DFT results

DFT-LDA predicts that Bi incorporated on the Cd sublattice (Bi_Cd) (site 3 of 3) in Cd5MgTe6 in P2, no. 3 (substitution level 1/10) has a computed largest spacing between adjacent energy levels near the Fermi level of 0.527 eV and a computed energy gap between occupied and unoccupied states of 0.000 eV. HISS predicts that AgCNO in P2_1/m, no. 11 has a computed largest spacing between adjacent energy levels near the Fermi level of 5.163 eV and a computed energy gap between occupied and unoccupied states of 5.163 eV.